crystal, space group, system, theory, remark, result, expt.
Y2AlSi2, "Immm, orthorhombic", "Ga-for-Si substitution, with 16.7% gallium", PBE, -, density of states within about 0.4 eV of the Fermi level 0.514 states/eV per atom, -
CaMg, "R-3m, rhombohedral", "(11-20) slab, film 3.7 angstroms in thickness", AM05, -, density of states within about 0.2 eV of the Fermi level 0.961 states/eV per atom, -
In2GaP2As, "Imm2, orthorhombic", "(100) slab, film 6.2 angstroms in thickness", MACE-MPA-0+D3(BJ) (machine-learned potential), -, surface energy 0.79 J/m², -
ordered Mg0.2Cd0.8S0.2Te0.8, "Cm, monoclinic", "neutral Cd vacancy (site 4 of 4), 30-atom simulation cell, with respect to the elemental phases", PET-OMat-S+D3(BJ) (machine-learned potential), -, defect formation energy 2.36 eV, -
ordered LiZn0.25Cd0.75P, "P-43m, cubic", -, PBE, doubtful, mean electronic relative permittivity 11.12; long-wavelength refractive index (mean over directions) 3.335, -
Li4SSe, R-3m, -, PBE, -, elastic Debye temperature 457.3 K, -
CuO, P42/mmc, -, SCAN, -, density of states within about 0.4 eV of the Fermi level 0.561 states/eV per atom, -
ordered Rb0.25Na0.75F, "Pm-3m, cubic", -, PBEsol, -, mean electron mass 0.55 electron masses, -
Ca2CrWO8, "I-4m2, tetragonal", -, PBE, -, energy of formation -2.52 eV per atom, -
B4 magnesia, -, "(11-20) slab, film 8.3 angstroms in thickness", PBEsol, -, electron affinity 2.58 eV, MgO (Fm-3m): electron affinity 1 eV
FeNiB, "Ima2, orthorhombic", "neutral Ni antisite on the Fe site, 24-atom simulation cell, with respect to the elemental phases", PBEsol, -, defect formation energy -0.10 eV, -
Sc5InN6, "C2/m, monoclinic", "(100) slab, film 14.3 angstroms in thickness", PET-MAD-S 1.6 (machine-learned potential), -, surface energy 2.96 J/m², -